{"compound": "fluorinated alpha-Al2O3(0001), 15.3 F/nm²", "system": "ligand transfer F* + Ga(CH3)3 → CH3* + GaF(CH3)2, which hands CH3 to a top Al atom (originally bonded to 3 O and 3 F), 1.37 nm² slab cell", "method": "r2SCAN+rVV10", "atomic charge of the reacting Al atom at the transition state from Bader analysis [e]": 2.60, "atomic charge of the reacting F atom at the transition state from Bader analysis [e]": -0.91, "atomic charge of the reacting Ga atom at the transition state from Bader analysis [e]": 1.38, "atomic charge of the reacting C atom at the transition state from Bader analysis [e]": -0.74}